Simulation summary

1L-SnS2 on polar 1L-Ga2Se3 (α-In2Se3 type), 1×1 overlayer on a 1×1 polar substrate strained to fit, tetrahedral side up, substrate P↑ (toward SnS2) | r2SCAN+rVV10 (remark: not checked against measurements; rough, as the gap is nearly or fully closed) | conduction band offset (SnS2's edge minus the polar layer's) -1.337 eV | conduction band edge of SnS2 relative to the vacuum below the polar layer -6.084 eV
In0.5Ga0.5As(001)/In0.5Al0.5As heterostructure with In0.5Al0.5As pseudomorphic to In0.5Ga0.5As, interface (2) | HSE06 (remark: the alloy is an ordered stand-in; not checked against measurements) | conduction band offset (CBM of In0.5Al0.5As less that of In0.5Ga0.5As) 0.60 eV